| compound | system | method | remark | binding energy offset of the zirconium 3d5/2 photoemission peak from the substrate's own peak [eV] |
|---|---|---|---|---|
| clean (-111)-oriented monoclinic ZrO₂ surface | Zr atom (bonded to 3 N, H and 5 C, and to O of the surface) of intact adsorbed ZrCp(NMe2)3, surface concentration Γ = 0.75 nm⁻² | PBEsol ΔSCF on r2SCAN+rVV10 geometries | its lab check passed, but had no case like this; less sure for a transition metal in a compound | 0.11 |